DFT results

[B3LYP-D4/C-PCM with no outer waters] neutral complex [CeF2(OH)(H2O)2] in water, distorted trigonal bipyramidal, doublet: d(O–H) of the most positively charged hydrogen = 0.970 angstrom, E_ZPE = 153.8 kJ/mol, CN_Ce = 5
[DFT-PBEsol] Al2 Cu1 (#140), substitutional Pd impurity at the Cu site (Pd_Cu) (remark: not checked against measurements): defect formation energy relative to the lowest-energy Pd site at the Cu-rich limit where a native defect becomes spontaneous = 0.00 eV, defect formation energy relative to the lowest-energy Pd site at the Al-rich limit where a native defect becomes spontaneous = 0.00 eV, formation energy relative to the most stable Pd site, at the midpoint of the chemical potential range = 0.00 eV
[LAK on r²SCAN geometries] low-density amorphous InGaZnO4 (5.24 g/cm³), O atom (bonded to 2 Ga and 1 Zn; 3.66 Å from the defect) at an O vacancy holding two H (charge 0; as two H on metals; the missing O was bonded to 2 In and 1 Ga; nearest metals Ga at 1.8 Å, In at 2.3 Å, In at 2.4 Å, Ga at 3.2 Å and Ga at 3.4 Å) (remark: such values missed their lab check; a learned potential made the glass): ¹⁷O quadrupole coupling constant (C_Q) = 4.90 MHz
[ωB97X-D3(BJ)] exchange reaction TiF4(g) + Al(C2H5)3(g) → Ti(C2H5)F3(g) + Al(C2H5)2F(g): R_Ti–F (reacting bond in reactant 1) = 1.74 angstrom, first-reactant Mayer bond order for the Ti–F bond that undergoes reaction = 0.98, Ti Hirshfeld charge (first reactant) = 0.84 e, R_Al–C (reacting bond in reactant 2) = 1.96 angstrom, Mayer bond order of the second reactant's reacting aluminum–carbon bond = 1.03, Hirshfeld atomic charge q(Al) in the second reactant = 0.57 e
[LAK on r²SCAN geometries] amorphous mixed oxide of indium, gallium and zinc in the atomic proportions 2:1:2, O atom (bonded to 2 In and 2 Zn; 3.17 Å from the defect) at an O vacancy (charge +2; the missing O was bonded to 2 In and 2 Zn; nearest metals In at 2.4 Å, Zn at 2.7 Å, In at 2.8 Å, Zn at 3.2 Å and In at 3.6 Å) (remark: such values missed their lab check; a learned potential made the glass; includes a lasting rearrangement of the glass): ¹⁷O quadrupole coupling constant (C_Q) = 2.75 MHz
[DFT-PBEsol] 4-atom bismuth nucleus on the clean distorted cubic TaN(100) surface, most stable structure that is 3D or stands on the surface (remark: a soft, vacancy-free slab, unlike the real crystal): d_min(Bi-Bi) in the cluster = 3.00 angstrom, nearest-neighbor distance to a surface N atom = 2.76 angstrom, sum of the Bader charges of the cluster atoms = -0.49 e, net spin magnetization of the cluster by Hirshfeld partitioning = 0.0 Bohr magnetons, adhesion energy of the cluster to the support, without cluster relaxation energy (positive = attractive) = 5.10 eV
[r²SCAN + spin-orbit coupling + Boltzmann transport with a constant relaxation time] CrB-type HfAl, r²SCAN geometry, a < c < b setting (remark: the same calculation in r2SCAN missed its lab check on Hall coefficients for a constant mean free path; so anisotropic that a polycrystal's value can lie far from the mean): low-field Hall coefficient R0 for H ∥ a at T = 295 K = 10.4 ×10⁻¹⁰ m³/C, ordinary Hall effect (OHE) coefficient in a weak b-axis magnetic field at 295 K (negative for electrons) = 0.874 ×10⁻¹⁰ m³/C, ordinary Hall resistivity per unit field ρH/B at 295 K for weak B along c (negative for electron-like conduction) = 0.957 ×10⁻¹⁰ m³/C, directional mean of the ordinary Hall coefficient for ωcτ ≪ 1 at 295 K (RH < 0 for electrons) = 4.07 ×10⁻¹⁰ m³/C
[DFT-r2SCAN] Al1 Pt1 (#198), freestanding 1.71 nm thick membrane with (100) surface orientation, made, 14 atomic layers, both surfaces Al/Pt-terminated and cleaved 0.92 Å above the next Al/Pt layer (remark: this method missed its lab check on elements' work functions): workfunction ϕ = 4.46 eV